r2SCAN meta-GGA run on RbGe3TaO9 (P-6c2) finished: frequency of the strongest IR mode = 733 1/cm, integrated IR intensity (strongest peak) = 3797 km/mol, infrared intensity sum = 12060 km/mol, highest polar longitudinal optical phonon frequency = 928 1/cm
r2SCAN+rVV10 and r2SCAN run on tetragonal AlPS4 (P-42c) finished: frequency of the strongest IR mode = 449 1/cm, integrated IR intensity (strongest peak) = 1455 km/mol, infrared intensity sum = 2055 km/mol, highest polar longitudinal optical phonon frequency = 599 1/cm
r2SCAN meta-GGA run on elpasolite Cs2NaBiF6 finished: frequency of the strongest IR mode = 290 1/cm, integrated IR intensity (strongest peak) = 1479 km/mol, infrared intensity sum = 2163 km/mol, highest polar longitudinal optical phonon frequency = 389 1/cm
r2SCAN meta-GGA run on orthorhombic BaZnO2 (Pna21) finished: frequency of the strongest IR mode = 330 1/cm, integrated IR intensity (strongest peak) = 445 km/mol, infrared intensity sum = 2255 km/mol, highest polar longitudinal optical phonon frequency = 596 1/cm
r2SCAN+U and HSE06 run on UGeO4 (I41/a) finished: frequency of the strongest IR mode = 667 1/cm, integrated IR intensity (strongest peak) = 1816 km/mol, infrared intensity sum = 5789 km/mol, highest polar longitudinal optical phonon frequency = 806 1/cm
r2SCAN+rVV10 and r2SCAN run on monoclinic ZnGe2F6 (C2/c) finished: frequency of the strongest IR mode = 388 1/cm, integrated IR intensity (strongest peak) = 463 km/mol, infrared intensity sum = 2214 km/mol, highest polar longitudinal optical phonon frequency = 630 1/cm
r2SCAN meta-GGA run on rhombohedral AgBiS2 (R-3m) finished: frequency of the strongest IR mode = 85 1/cm, integrated IR intensity (strongest peak) = 2380 km/mol, infrared intensity sum = 2989 km/mol, highest polar longitudinal optical phonon frequency = 235 1/cm
r2SCAN+U and HSE06 run on Na2NiCrF7 (Imma) finished: frequency of the strongest IR mode = 548 1/cm, integrated IR intensity (strongest peak) = 525 km/mol, infrared intensity sum = 2516 km/mol, highest polar longitudinal optical phonon frequency = 646 1/cm
r2SCAN meta-GGA run on orthorhombic BiMg2VO6 (Pnma) finished: frequency of the strongest IR mode = 757 1/cm, integrated IR intensity (strongest peak) = 1272 km/mol, infrared intensity sum = 7326 km/mol, highest polar longitudinal optical phonon frequency = 970 1/cm
r2SCAN meta-GGA run on rhombohedral Ba3GeO5 (R3m) finished: frequency of the strongest IR mode = 698 1/cm, integrated IR intensity (strongest peak) = 910 km/mol, infrared intensity sum = 5532 km/mol, highest polar longitudinal optical phonon frequency = 748 1/cm
r2SCAN+rVV10 and r2SCAN run on monoclinic NbCl4 (C2/m) finished: frequency of the strongest IR mode = 392 1/cm, integrated IR intensity (strongest peak) = 415 km/mol, infrared intensity sum = 922 km/mol, highest polar longitudinal optical phonon frequency = 444 1/cm
r2SCAN+rVV10 and r2SCAN run on brucite Mg(OH)2 finished: frequency of the strongest IR mode = 410 1/cm, integrated IR intensity (strongest peak) = 1081 km/mol, infrared intensity sum = 2200 km/mol, highest polar longitudinal optical phonon frequency = 3844 1/cm
r2SCAN meta-GGA run on orthorhombic Sr2Sn (Pnma) finished: frequency of the strongest IR mode = 87 1/cm, integrated IR intensity (strongest peak) = 149 km/mol, infrared intensity sum = 616 km/mol, highest polar longitudinal optical phonon frequency = 148 1/cm
r2SCAN+rVV10 and r2SCAN run on Ca5In2Sb6 (Pbam) finished: frequency of the strongest IR mode = 164 1/cm, integrated IR intensity (strongest peak) = 984 km/mol, infrared intensity sum = 3402 km/mol, highest polar longitudinal optical phonon frequency = 223 1/cm
r2SCAN meta-GGA run on rhombohedral Na8SnSi6O18 (R-3m) finished: frequency of the strongest IR mode = 935 1/cm, integrated IR intensity (strongest peak) = 5955 km/mol, infrared intensity sum = 19589 km/mol, highest polar longitudinal optical phonon frequency = 1182 1/cm
r2SCAN+rVV10 and r2SCAN run on monoclinic Rb2TeSe4 (C2/m) finished: frequency of the strongest IR mode = 97 1/cm, integrated IR intensity (strongest peak) = 427 km/mol, infrared intensity sum = 925 km/mol, highest polar longitudinal optical phonon frequency = 256 1/cm
r2SCAN meta-GGA run on monoclinic BaTiV2O8 (C2/m) finished: frequency of the strongest IR mode = 699 1/cm, integrated IR intensity (strongest peak) = 3818 km/mol, infrared intensity sum = 18945 km/mol, highest polar longitudinal optical phonon frequency = 987 1/cm
r2SCAN+rVV10 and r2SCAN run on orthorhombic SrCaMgAsP (Cmc21) finished: frequency of the strongest IR mode = 342 1/cm, integrated IR intensity (strongest peak) = 369 km/mol, infrared intensity sum = 2103 km/mol, highest polar longitudinal optical phonon frequency = 376 1/cm
r2SCAN+U and HSE06 run on 9R-BaMnO3 (R-3m) finished: frequency of the strongest IR mode = 345 1/cm, integrated IR intensity (strongest peak) = 1160 km/mol, infrared intensity sum = 5317 km/mol, highest polar longitudinal optical phonon frequency = 730 1/cm
PBEsol+U run on rhombohedral ZnRhF6 (R-3) finished: frequency of the strongest IR mode = 563 1/cm, integrated IR intensity (strongest peak) = 1177 km/mol, infrared intensity sum = 2402 km/mol, highest polar longitudinal optical phonon frequency = 647 1/cm
r2SCAN meta-GGA run on double perovskite Ba2ZnMoO6 finished: frequency of the strongest IR mode = 146 1/cm, integrated IR intensity (strongest peak) = 4736 km/mol, infrared intensity sum = 11722 km/mol, highest polar longitudinal optical phonon frequency = 699 1/cm
r2SCAN+rVV10 and r2SCAN run on monoclinic CaSeO4·2H2O (C2/c) finished: frequency of the strongest IR mode = 3575 1/cm, integrated IR intensity (strongest peak) = 3008 km/mol, infrared intensity sum = 9170 km/mol, highest polar longitudinal optical phonon frequency = 3642 1/cm
r2SCAN+rVV10 and r2SCAN run on monoclinic LaSiTe3 (P21/c) finished: frequency of the strongest IR mode = 134 1/cm, integrated IR intensity (strongest peak) = 156 km/mol, infrared intensity sum = 995 km/mol, highest polar longitudinal optical phonon frequency = 386 1/cm
r2SCAN+U and HSE06 run on Mn(NO3)2 (Pa-3) finished: frequency of the strongest IR mode = 1379 1/cm, integrated IR intensity (strongest peak) = 4512 km/mol, infrared intensity sum = 5224 km/mol, highest polar longitudinal optical phonon frequency = 1476 1/cm